r2SCAN+rVV10 gives a C atom (in a molecule with no bond to the surface; bonded to H, O and C) of intact adsorbed MeCHO on (101) surface of α-cristobalite SiO$_2$ with a single-silanol density of 4.9 nm⁻² (adsorbed at a surface density of 0.61 × 10¹⁴ per cm²) (remark: at best metastable, as a reacted form is lower) a bond length C-H of 1.10 Å, a bond length C-O of 1.22 Å, a bond length C-C of 1.48 Å and a height above the adsorbate-free surface's top heavy atom of 1.7 Å.